r2SCAN+rVV10 gives trigonal CaLa2In3 (#164) an elastic shear modulus of 24 GPa and an elastic modulus (E) of 62 GPa. r2SCAN+rVV10 predicts that B2 ScPt (Pm-3m) has an elastic shear modulus of 46 GPa and an elastic modulus (E) of 126 GPa. DFT (r2SCAN) predicts that orthorhombic Mg2Pd5Cd (#55) has an elastic shear modulus of 43 GPa and an elastic modulus (E) of 116 GPa. DFT (r2SCAN) gives cubic NdPt4Hg (#216) an elastic shear modulus of 64 GPa and an elastic modulus (E) of 171 GPa. r2SCAN+rVV10 gives monoclinic MnGe3S8F48 (#12) an elastic shear modulus of 6 GPa and an elastic modulus (E) of 16 GPa. r2SCAN+rVV10 gives pyrite-type MgSe2 (Pa-3) an elastic shear modulus of 35 GPa and an elastic modulus (E) of 87 GPa. DFT (r2SCAN) predicts that spinel HgAl2S4 has an elastic shear modulus of 35 GPa and an elastic modulus (E) of 93 GPa. r2SCAN+rVV10 predicts that monoclinic ZnAu2F8 (#14) has an elastic shear modulus of 18 GPa and an elastic modulus (E) of 46 GPa. DFT (r2SCAN) predicts that hexagonal MnPdAs (#189) has an elastic shear modulus of 18 GPa and an elastic modulus (E) of 52 GPa. DFT (r2SCAN) gives alpha-quartz-type boron arsenate an elastic shear modulus of 66 GPa and an elastic modulus (E) of 157 GPa. r2SCAN+rVV10 predicts that ZrCuSiAs-type LaZnAsO (#129) has an elastic shear modulus of 45 GPa and an elastic modulus (E) of 113 GPa. r2SCAN+rVV10 predicts that Ca3Bi2Sb (P63/mcm) has an elastic shear modulus of 19 GPa and an elastic modulus (E) of 50 GPa. DFT (r2SCAN) gives orthorhombic TiMo2Si6 (#21) an elastic shear modulus of 156 GPa and an elastic modulus (E) of 370 GPa. DFT (r2SCAN) gives cubic CdSc2O4 (#227) an elastic shear modulus of 59 GPa and an elastic modulus (E) of 158 GPa. Measurements on CaP2O6 (amorphous) find a Young's modulus of 55.3 GPa (293 K). DFT (r2SCAN) predicts that CaP2O6 (P21/c) has an elastic shear modulus of 34 GPa and an elastic modulus (E) of 85 GPa. DFT (r2SCAN) gives tetragonal Cu15AuP16N32 (#82) an elastic shear modulus of 104 GPa and an elastic modulus (E) of 268 GPa. DFT (r2SCAN) gives tetragonal Ti4TaC5 (#87) an elastic shear modulus of 212 GPa and an elastic modulus (E) of 507 GPa. r2SCAN+rVV10 predicts that tetragonal LiUF5 (#88) has an elastic shear modulus of 46 GPa and an elastic modulus (E) of 117 GPa. r2SCAN+rVV10 gives ErTl7 (P4/mmm) an elastic shear modulus of 12 GPa and an elastic modulus (E) of 33 GPa. DFT-PBEsol predicts that ZrHg3 (Pm-3m) has an elastic shear modulus of 29 GPa and an elastic modulus (E) of 78 GPa. r2SCAN+U predicts that monoclinic Cu2Mn3O8 (#12) has an elastic shear modulus of 75 GPa and an elastic modulus (E) of 195 GPa. DFT (r2SCAN) predicts that orthorhombic Y2AlSe (#63) has an elastic shear modulus of 46 GPa and an elastic modulus (E) of 114 GPa. DFT (r2SCAN) predicts that tetragonal TmNi2Si2 (#139) has an elastic shear modulus of 77 GPa and an elastic modulus (E) of 198 GPa. DFT (r2SCAN) predicts that tetragonal Ti3Tc2Pd (#123) has an elastic shear modulus of 81 GPa and an elastic modulus (E) of 215 GPa.